DFT results

Calculations on orthorhombic MoRhIr4 [Cmmm] with DFT-r2SCAN yield a mean Bader basin volume (Mo) of 11.6 Å³, a mean Bader basin volume (Rh) of 13.4 Å³ and a mean Bader basin volume (Ir) of 15.2 Å³.
With DFT-r2SCAN, we obtain for monoclinic ordered Zr0.5Ti1.5Ni [C2/m] a mean Bader charge (Zr) of 1.21 e, a mean Bader charge (Ti) of 0.64 e and a mean Bader charge (Ni) of -1.57 e.
With DFT-r2SCAN, we obtain for orthorhombic YCo2Zn3 [Imma] a volume of 15.4 Å³ per atom.
With DFT-r2SCAN, we obtain for cubic Cs4NaU3O12 [Im-3m] an interband ε2 (0.5 eV) of 6.6, an interband ε2 (0.75 eV) of 1.3, an interband ε2 (1 eV) of 0.78, an interband ε2 (1.25 eV) of 0.40, an interband ε2 (1.5 eV) of 0.19 and an interband ε2 (2 eV) of 0.06.